Calculated properties

GGA-PBE gives W3Mo2Si10 in C2/m (remark: doubtful: it includes the strain energy of another functional's geometry) a formation energy of -0.38 eV atom⁻¹.

GGA-PBE gives rhombohedral Ta2CuLiO6 in R32, no. 155 (remark: doubtful: it includes the strain energy of another functional's geometry) a formation energy of -2.32 eV atom⁻¹.

SevenNet-0+D3(BJ) (machine-learned potential) gives orthorhombic Al5AsSb4 in Imm2, no. 44 a formation energy of -0.16 eV atom⁻¹.

LDA predicts that tetragonal Sn2ZnSrO6 in P4/mmm, no. 123 (remark: doubtful: it includes the strain energy of another functional's geometry) has a formation energy of -1.86 eV atom⁻¹.

MS2 predicts that Li2MgHg in Fm-3m has a formation energy of -0.30 eV atom⁻¹.

r²SCAN predicts that Si2CGe in P-4m2 has a formation energy of 0.28 eV atom⁻¹.

SevenNet-l3i5 (machine-learned potential) predicts that rhombohedral GaInNAs in R3m, no. 160 has a formation energy of -0.08 eV atom⁻¹.

GGA-PBE predicts that orthorhombic PdRuSi2 in Pmn21, no. 31 has a formation energy of -0.61 eV atom⁻¹.

PBE+U predicts that monoclinic Nb4V5NaO18 in Cm, no. 8 has a formation energy of -2.69 eV atom⁻¹.

rev-vdW-DF2 predicts that monoclinic NbSnTiS6 in Cm, no. 8 (remark: doubtful: it includes the strain energy of another functional's geometry) has a formation energy of -0.97 eV atom⁻¹.

GGA-PBEsol predicts that orthorhombic In3P2N in Cmc21, no. 36 has a formation energy of -0.09 eV atom⁻¹.

rev-vdW-DF2 gives tetragonal Hf2SeSCl4 in P4/mmm, no. 123 a formation energy of -1.49 eV atom⁻¹.

GGA-PBEsol predicts that orthorhombic NbTaC2 in Pmm2, no. 25 has a formation energy of -0.23 eV atom⁻¹.

GGA-PBEsol predicts that monoclinic Ni2Pt2SiGe3 in Pm, no. 6 has a formation energy of -0.48 eV atom⁻¹.

GGA-PBE predicts that wurtzite InN has a formation energy of 0.10 eV atom⁻¹. As measured, InN (P63mc) has a formation enthalpy of -4.1 kcal/mol (298.15 K).

GGA-PBEsol predicts that tetragonal Pb2Fe in P42/mnm, no. 136 has a formation energy of 0.38 eV atom⁻¹.